Formula	Method	Ev(Mg2SiO4) - Ev(Ge) [eV]	Ec(Mg2SiO4) - Ec(Ge) [eV]
Ge(100) [Fd-3m] with a Mg2SiO4(101) [Pnma] overlayer	r2SCAN+rVV10 with HSE06 band edges	-3.38	2.73